Computed values

We ran r2SCAN meta-GGA on a (11-20) slab of InGa4As2Sb3 (R3m, no. 160) (4.3 Å thick film) and found that its mean nearest-neighbour distance is 2.524 Å, its film thickness measured between the outermost atomic centers is 2.843 Å and its minimum interatomic distance is 2.396 Å.
When a neutral magnesium vacancy (V_{Mg}) (12-fold site) in MgPd4As2 (P1, no. 1) (28 atoms per supercell) is calculated with rev-vdW-DF2, the density of states N(E) averaged over approximately E_F ± 0.4 eV is 0.421 states/eV per atom.
We ran HSE06 hybrid DFT on a (10-10) slab of Sr2Au3Ga6 (P-62m, no. 189) (6.8 Å thick film) (remark: doubtful: it includes the strain energy of another functional's geometry) and found that its specific surface energy is 0.86 J/m2.
We ran DFT-LDA on a (100) slab of SrCd2Ge2 (I4/mmm, no. 139) (8.9 Å thick film) and found that its work function is 3.69 eV.
When SrCa3Sc2Ag8Ge6 (Fmm2) is calculated with HSE06 hybrid DFT, the density of states N(E) averaged over approximately E_F ± 0.4 eV is 0.350 states/eV per atom.
We ran AM05 on TaNbAs2Se2 (C2/c) (remark: doubtful: it includes the strain energy of another functional's geometry) and found that its formation energy is -0.58 eV per atom.
We ran DFT (PBEsol) on a (100) slab of HfV2P (Cmcm, no. 63) (6.7 Å thick film) and found that its density of states N(E) averaged over approximately E_F ± 0.2 eV is 0.990 states/eV per atom.
We ran DFT (PBEsol) on a neutral silicon vacancy (Vac_{Si}) (site 3 of 3) in VNi2Si3 (P-4m2, no. 115) (24 atoms per supercell) and found that its density of states N(E) averaged over approximately E_F ± 0.4 eV is 0.629 states/eV per atom, its spin polarisation in the vicinity of the Fermi level is 4.00 %, its total spin magnetic moment of the cell is 0.790 μB and its maximum spin magnetic moment on a single atom is 0.351 μB.